r²SCAN+rVV10 run on rhombohedral Y2C (10-14)/orthorhombic GeAsSe (001) stack finished: minimum interfacial distance = 2.74 Å, interface dipole barrier = -2.43 eV
r²SCAN+rVV10 run on hexagonal V2AlC (10-10)/zircon-type HfSiO4 (100) stack finished: minimum interfacial distance = 1.81 Å, interface dipole barrier = 0.48 eV
r²SCAN+rVV10 run on 413 MAX phase AlTi4N3 (0001)/orthorhombic NdRhO3 (100) stack finished: minimum interfacial distance = 1.92 Å, interface dipole barrier = 0.18 eV
r²SCAN+rVV10 run on CsCl-type ErMg (100)/cubic PtP2 (100) stack finished: minimum interfacial distance = 2.57 Å, interface dipole barrier = -2.33 eV
r²SCAN+rVV10 run on tetragonal WSi2 (110)/tetragonal MgSiAs2 (100) stack finished: minimum interfacial distance = 2.32 Å, interface dipole barrier = -0.42 eV
r²SCAN+rVV10 run on Fm-3m ScS(100) on Cmc21 Cs2S3(010) finished: minimum interfacial distance = 2.31 Å, interface dipole barrier = 1.21 eV
r²SCAN+rVV10 run on cubic RuAl (110)/rhombohedral Sb2Te3 (0001) stack finished: minimum interfacial distance = 2.61 Å, interface dipole barrier = 0.32 eV
r²SCAN+rVV10 run on Fm-3m NdSe(100) on P-1 HfZrO4(101) [baddeleyite (-101)] finished: minimum interfacial distance = 2.28 Å, interface dipole barrier = -0.40 eV
r²SCAN+rVV10 run on cubic Laves phase YRh2 (100)/cubic Cu3VS4 (100) stack finished: minimum interfacial distance = 2.27 Å
r²SCAN+rVV10 run on tetragonal TiAl (101)/B1 CdO (100) stack finished: minimum interfacial distance = 1.77 Å, interface dipole barrier = 0.74 eV
r²SCAN+rVV10 run on tetragonal NbP (101)/cubic CdS (110) stack finished: minimum interfacial distance = 2.47 Å, interface dipole barrier = -0.25 eV
r²SCAN+rVV10 run on cubic AuZn (100)/orthorhombic PbO (100) stack finished: minimum interfacial distance = 2.89 Å, interface dipole barrier = 1.16 eV
r²SCAN+rVV10 run on hexagonal NbN (10-10)/hexagonal AlN (10-10) stack finished: minimum interfacial distance = 1.54 Å, interface dipole barrier = 0.64 eV
r²SCAN+rVV10 run on I4/mmm MoSi2(001) on I-42d MgGeP2(110) finished: minimum interfacial distance = 2.23 Å, interface dipole barrier = -0.03 eV
r²SCAN+rVV10 run on CsCl-type HoRh (110)/cubic Y3Al5O12 (110) stack finished: minimum interfacial distance = 2.17 Å
r²SCAN+rVV10 run on Pnma ZrPtGe(001) on P21/c Ba3P14(011) finished: minimum interfacial distance = 2.30 Å, interface dipole barrier = 0.75 eV
r²SCAN+rVV10 run on cubic LaB6 (111)/SiO2 (101) (I-42d) stack finished: minimum interfacial distance = 1.50 Å, interface dipole barrier = -1.61 eV
r²SCAN+rVV10 run on P63/mcm Zr5Al3C(10-10) on R-3m AgScO2(0001) finished: minimum interfacial distance = 1.80 Å, interface dipole barrier = 2.61 eV
r²SCAN+rVV10 run on Pm-3m RuAl(111) on R3c BaB2O4(11-20) finished: minimum interfacial distance = 2.06 Å, interface dipole barrier = 2.37 eV
r²SCAN+rVV10 run on Pa-3 MgTe2(100) on Ia-3 In2O3(100) finished: minimum interfacial distance = 1.88 Å
r²SCAN+rVV10 run on orthorhombic Ti3B4 (001)/orthorhombic BaPdS2 (110) stack finished: minimum interfacial distance = 1.92 Å, interface dipole barrier = 0.69 eV
r²SCAN+rVV10 run on tetragonal Zr3Si (100)/chalcopyrite MgGeP2 (100) stack finished: minimum interfacial distance = 2.48 Å, interface dipole barrier = -1.66 eV
r²SCAN+rVV10 run on B1 NdTe (100)/orthorhombic CuSbS2 (001) stack finished: minimum interfacial distance = 2.71 Å, interface dipole barrier = -1.68 eV
r²SCAN+rVV10 run on hexagonal close-packed Os (0001)/trigonal HfS2 (0001) stack finished: minimum interfacial distance = 2.39 Å, interface dipole barrier = 0.22 eV
r²SCAN+rVV10 run on tetragonal Sn (101)/trigonal La2O3 (0001) stack finished: minimum interfacial distance = 2.25 Å, interface dipole barrier = 1.10 eV
r²SCAN+rVV10 run on Cmc21 WP2(111) on P3121 Te(10-10) finished: minimum interfacial distance = 2.66 Å, interface dipole barrier = -0.03 eV
r²SCAN+rVV10 run on monoclinic Cu6Sn5 (100)/tetragonal AlInAs2 (100) [zincblende (110)] stack finished: minimum interfacial distance = 2.36 Å, interface dipole barrier = -0.07 eV
r²SCAN+rVV10 run on tetragonal MoO2 (100)/tetragonal CuGaS2 (103) stack finished: minimum interfacial distance = 1.88 Å, interface dipole barrier = 0.36 eV
r²SCAN+rVV10 run on tetragonal YSi2 (103)/tetragonal MgF2 (100) stack finished: minimum interfacial distance = 2.31 Å, interface dipole barrier = -0.23 eV
r²SCAN+rVV10 run on tetragonal TiAl (110)/hexagonal LaSeF (10-10) stack finished: minimum interfacial distance = 1.98 Å, interface dipole barrier = 0.47 eV
r²SCAN+rVV10 run on orthorhombic PtGe2 (101)/cubic ScPdSb (100) stack finished: minimum interfacial distance = 2.52 Å, interface dipole barrier = 0.57 eV
r²SCAN+rVV10 run on tetragonal Hf2Ge (112)/tetragonal Sr3SiO5 (110) stack finished: minimum interfacial distance = 2.08 Å, interface dipole barrier = 2.66 eV